Simulation summary

formula; functional; remark; formation energy (against CH4(g), NH3(g) and H2(g)) [eV]
CH3CNHCH3 adsorbed on Ru(0001); RPBE//rev-vdW-DF2; the same calculation in rev-vdW-DF2 missed its lab check; 3.27